Calculated properties

| Formula | Symmetry | Case | Theory | Remark | net magnetization [μB per atom] |
|---|---|---|---|---|---|
| Sr4MnPdO6 | C2/m | - | optB86b-vdW | - | 0.3 |
| tetragonal FeIr2Al3 | No. 123 | - | r2SCAN+SOC | - | 0.0 |
| hexagonal VFeSb | No. 194 | +3% strain along [1-100], no Poisson relaxation | MS-PBEl | doubtful | 0.5 |
| rhombohedral SnVS4 | No. 160 | - | r2SCAN+rVV10 | - | 0.2 |
| TiNbMoCo | F-43m | - | AM05 | - | 0.0 |
| L10 NiPd | P4/mmm | - | TM | - | 0.5 |
| cubic molybdenum diarsenide | No. 205 | - | LDA | - | 0.7 |
| trigonal MgDyAlPb2 | No. 156 | - | HSE06 | - | 0.9 |
| Cu2MnSiSe4 | I-42m | - | rMGGAC | - | 0.6 |
| rhombohedral TiV2MoSe6 | No. 146 | - | revTPSS | doubtful | 0.2 |
| tetragonal Mg2YCo2 | No. 139 | - | r2SCAN+SOC | - | 0.5 |
| orthorhombic IrPt2Fe | No. 47 | - | MN15-L | not the ground state | 1.2 |